Formula, Symmetry, Functional, Remark, Result, observed
CuEuPrS₃, Pnma, r²SCAN, -, "electrons per atom (filled shells, Pr 5d) 1.9; electrons per atom (filled shells, Eu 5d) 1.5; electrons per atom (filled shells, Eu 4f) 6.9; band centre from the valence band top (filled shells, Eu 4f) -0.09 eV; electrons per atom (filled shells, Cu 3d) 9.7; band centre from the valence band top (filled shells, Cu 3d) -3.08 eV", -
Sc4Bi3Te, Cmmm, r²SCAN+rVV10, "metallic, and in good metals electrons carry most of the heat", electronic thermal conductivity by Wiedemann Franz at 300 K (r2SCAN) 29 W/(m K); bulk over shear modulus 1.69; longitudinal sound speed 4.03 km/s; transverse sound speed 2.32 km/s; mean sound speed 2.58 km/s; Debye temperature 258 K; minimum lattice thermal conductivity 0.54 W/(m K), -
LuSrIO₆, P-31c, r²SCAN, -, quadrupole coupling size (Lu) 1976 MHz; highest NQR line (Lu) 423 MHz; field gradient Vzz (I) 0.93 ×10²¹ V/m²; field gradient's asymmetry (I) 0.00; quadrupole coupling size (I) 15.4 MHz; highest NQR line (I) 4.63 MHz, -
CaHfTaIr2, I-4m2, r²SCAN, -, plasma frequency 3.54 eV; rms Fermi velocity 4.29 ×10⁵ m/s; resistivity times mean free path 17.9 ×10⁻¹⁶ Ω m²; lowest plasma frequency 3.47 eV; highest plasma frequency 3.68 eV; resistivity times mean free path along best axis 16.0 ×10⁻¹⁶ Ω m², -
ScMnTlF₆, P312, r²SCAN+U, -, mean spins with what they induce (Mn) 5 μB, -
Fr5AuO2Te, P4/mmm, r²SCAN+rVV10, -, mean electron effective mass 0.50 m_e, -
Mg5AgAu3, P63/mcm, r²SCAN, -, permittivity at 633 nm (ε1) -24; permittivity at 633 nm (ε2) 10, -
Sr₄F₉, I4/mmm, r²SCAN, -, distance to the valence top of the other spin 0.03 eV, -
AlRhO2, P63/mmc, r²SCAN, -, interband ε2 (0.5 eV) 19; interband ε2 (0.75 eV) 11; interband ε2 (1 eV) 5.0; interband ε2 (1.25 eV) 3.0; interband ε2 (1.5 eV) 2.4; interband ε2 (2 eV) 2.3, -
PbPa2O6, P-3m1, r²SCAN shifted to the HSE06 gap, -, refractive index at long wavelengths 2.28; electronic permittivity 5.19; refractive index at 589 nm 2.35; birefringence at long wavelengths 0.120; birefringence at 589 nm 0.130; Abbe number 23, -
CdSe, P6₃/m, r²SCAN+rVV10, -, calculated band gap 1.3 eV, CdSe (hexagonal): band gap 1.75 eV (A valence band)
PaNd₂Rb₂S₆, C2/m, r²SCAN+rVV10, -, electron mass (at 18° from [101]) 1.1 m_e; electron mass (along b) 1.3 m_e; electron mass (at 11° from [10−1]) 1.6 m_e, -
ScKS₂, R-3m, r²SCAN shifted to the HSE06 gap, -, refractive index at long wavelengths 2.24; electronic permittivity 5.01; refractive index at 589 nm 2.36; birefringence at long wavelengths 0.141; birefringence at 589 nm 0.186; Abbe number 13, -
Ru₅VHf₄, P4/mmm, r²SCAN, -, states at Fermi level with spin-orbit coupling 0.27 per eV per atom; cohesive energy with spin-orbit coupling 6.64 eV/atom, -
Ta₂Sr₃O₇, I4/mmm, r²SCAN, -, permittivity at 633 nm (ε1) -1.7; permittivity at 633 nm (ε2) 0.95, -
Rh₂Ni₂Ca₃As₄, P-3m1, r²SCAN, -, volume 19 Å³/atom, -
PuAgLiBr₆, P-31c, r²SCAN+rVV10, -, nearest neighbours (Li–Br) 2.73 Å; nearest neighbours (Pu–Br) 2.76 Å; nearest neighbours (Ag–Br) 2.84 Å, -
Au₂Pd₂Sr₃Si₄, Immm, r²SCAN, -, field gradient Vzz (Pd) 6.48 ×10²¹ V/m²; field gradient's asymmetry (Pd) 0.02; quadrupole coupling size (Pd) 103 MHz; highest NQR line (Pd) 31.0 MHz, -
Pd₄Zr₂HfAs₄, Pm, r²SCAN, -, calculated band gap with spin-orbit coupling 0.00 eV, -
CrMnPtZn, F-43m, r²SCAN, -, mean Bader charge (Cr) 0.68 e; mean Bader charge (Mn) 0.62 e; mean Bader charge (Pt) -1.50 e; mean Bader charge (Zn) 0.20 e, -
Fe₁₂LaO₁₉, P6₃/mmc, HSE06, -, sizes of the largest moments within atomic spheres (Fe) 3.98 μB; sizes of the largest moments within atomic spheres (O) 0.39 μB, -
Pu2MnSi2, C2/m, r²SCAN, -, nearest neighbours (Si–Si) 2.42 Å; nearest neighbours (Mn–Si) 2.50 Å; nearest neighbours (Pu–Si) 2.95 Å, -
Ga₂Rh₂ScLa, P-3m1, r²SCAN, -, mean Bader charge (La) 1.51 e; mean Bader charge (Sc) 1.55 e; mean Bader charge (Rh) -1.26 e; mean Bader charge (Ga) -0.27 e, -
IrTaS₄, Pmn2₁, r²SCAN+rVV10, -, mean Bader basin volume (Ir) 15.0 Å³; mean Bader basin volume (Ta) 11.5 Å³; mean Bader basin volume (S) 22.4 Å³, -